Computed values

bare (111)-oriented nickel surface, ordered monolayer of the thiol C18H38S (R-SH → RS* + ½ H2, R = octadecyl), molecular coverage 4.81 nm⁻², 1 per periodic cell | optB88-vdW on rev-vdW-DF2 geometries (remark: not checked against measurements; uncertain by about 0.2 μB) | m_spin(coated FM slab) − m_spin(uncoated FM slab) -0.5 μB per molecule
bare (0001)-oriented cobalt surface, ordered monolayer of the alkyne C8H6 (R-C≡CH → RCC* + ½ H2, R = phenyl), molecular coverage 3.81 nm⁻², 2 per periodic cell | BEEF-vdW on rev-vdW-DF2 geometries (remark: not checked against measurements; uncertain by about 0.2 μB) | m_spin(coated FM slab) − m_spin(uncoated FM slab) -1.1 μB per molecule